Computed values

Compound  Symmetry  Method  Formation energy [eV per atom]
GaAl₂As₂Sb  #119  LDA  -0.28